CuSe2Cl [P2_1/c] by r2SCAN+rVV10 -> mass per unit volume 4.58 g/cc, decomposition energy (negative if stable) -24 meV atom⁻¹, energy of cohesion 3.09 eV/atom
V3B4As [P-6m2] by r2SCAN meta-GGA -> mass per unit volume 6.00 g/cc, energy of cohesion 5.94 eV/atom, DOS(E_F) 0.45 per eV per atom
NiMgSi [Pnma] by r2SCAN meta-GGA -> mass per unit volume 4.45 g/cc, decomposition energy (negative if stable) 35 meV atom⁻¹, energy of cohesion 4.07 eV/atom, DOS(E_F) 0.34 per eV per atom
Na3PO4 [R3c] by r2SCAN meta-GGA -> mass per unit volume 2.79 g/cc, decomposition energy (negative if stable) 27 meV atom⁻¹, energy of cohesion 4.59 eV/atom; vs observed: Na3PO4 (P-421c): cohesive energy = 3550.7 kJ/mol (298 K)
SmOsIrP2 [P4/nmm] by r2SCAN meta-GGA -> mass per unit volume 12.07 g/cc, DOS(E_F) 0.355 per eV per atom
Pt11Bi [C2/m] by r2SCAN+rVV10 -> mass per unit volume 20.21 g/cc, energy of cohesion 5.81 eV/atom, DOS(E_F) 1.096 per eV per atom
defect chalcopyrite Ga2HgTe4 by r2SCAN+rVV10 -> mass per unit volume 6.34 g/cc, decomposition energy (negative if stable) -20 meV atom⁻¹, energy of cohesion 2.75 eV/atom; vs observed: density = 6.481 g/cm³ (tetragonal defect chalcopyrite type, X-ray density)
Ca2MgWO6 [P21/c] by r2SCAN+rVV10 -> mass per unit volume 5.57 g/cc, decomposition energy (negative if stable) -33 meV atom⁻¹, energy of cohesion 6.24 eV/atom
Al3TlP2S2 [Amm2] by rev-vdW-DF2 -> mass per unit volume 3.75 g/cc, decomposition energy (negative if stable) 57 meV atom⁻¹
Ga2Nb [I4_1/amd] by r2SCAN meta-GGA -> mass per unit volume 7.99 g/cc, decomposition energy (negative if stable) 39 meV atom⁻¹, energy of cohesion 4.38 eV/atom, DOS(E_F) 0.34 per eV per atom
NpO3F [Immm] by r2SCAN+rVV10 -> mass per unit volume 6.97 g/cc, decomposition energy (negative if stable) 78 meV atom⁻¹, energy of cohesion 5.60 eV/atom
NiMg2Nd [Cmcm] by r2SCAN meta-GGA -> mass per unit volume 4.65 g/cc, decomposition energy (negative if stable) 106 meV atom⁻¹, DOS(E_F) 0.61 per eV per atom